Computed values

alpha-As<sub>2</sub>Se<sub>3</sub> (010) surface, Se termination above Se and As; r²SCAN+rVV10; Se surface-atom displacement along the outward normal, referenced to the slab center: -0.04 Å
C<sub>6</sub>H<sub>8</sub>Li<sub>2</sub>O<sub>4</sub> (001) surface in No. 2, H termination above H and 2 H; r²SCAN+rVV10; H surface-atom displacement along the outward normal, referenced to the slab center: -0.06 Å
BeS in P42/mnm, (001) surface, ending in BeS over BeS; r²SCAN; Be surface-atom displacement along the outward normal, referenced to the slab center: -0.35 Å; S surface-atom displacement along the outward normal, referenced to the slab center: 0.08 Å
lecontite (NH<sub>4</sub>NaSO<sub>4</sub>·2H<sub>2</sub>O), (001) face, Na termination above O; r²SCAN+rVV10; Na surface-atom displacement along the outward normal, referenced to the slab center: -0.37 Å